- TiZrPtS6 (space group P3m1), at 2 GPa: HSE06+D3(BJ) calculated smallest direct gap 0.817 eV
- C10H4F3NO2S (space group P21/c): rVV10 calculated smallest direct gap 2.695 eV